Formula, Symmetry, Theory, Result
CaCl6MgMn, "P4_2nm, No. 102", r2SCAN+U, quadrupole coupling size (Mg) 2.05 MHz; highest NQR line (Mg) 0.574 MHz; field gradient Vzz (Mn) 1.06 ×10²¹ V/m²; field gradient's asymmetry (Mn) 0.84; quadrupole coupling size (Mn) 8.44 MHz; highest NQR line (Mn) 2.29 MHz
Ti4AuC2S, P-6m2, r2SCAN meta-GGA, volume 13.2 Å³/atom
C8H5CuN2O2, "P2_1/c, No. 14", r2SCAN+rVV10, bulk over shear modulus 2.37; longitudinal sound speed 3.82 km/s; transverse sound speed 1.98 km/s; mean sound speed 2.22 km/s; Debye temperature 314 K; minimum lattice thermal conductivity 0.98 W/(m K)
Cu2ScY2, "P4/mbm, No. 127", r2SCAN meta-GGA, absorption of a small sphere in water (400 to 700 nm) 29 μm²/μm³; absorption of a small sphere in water (700 to 1350 nm) 5.5 μm²/μm³
CaYAu2, P4/mmm, r2SCAN meta-GGA, states at the Fermi level 0.63 per eV per atom
AuF2O6S2, "P-1, No. 2", r2SCAN+rVV10, energy of formation -1.24 eV/atom
Fe3Ni2N, P4132, r2SCAN meta-GGA, nearest neighbours (Fe–N) 1.96 Å; nearest neighbours (Ni–Ni) 2.33 Å
Mg2Rh5ZnP2, P4/mbm, r2SCAN meta-GGA, permittivity at 633 nm (ε1) -3.0; permittivity at 633 nm (ε2) 16